First-principles data

BaAgPdZn2 [F222] / r²SCAN (remark: doubtful: a label or description may not fit the structure that was computed) / BaAg2Zn2–BaPd2Zn2 mixing energy (I4/mmm endmembers as reference) 16.60 meV atom⁻¹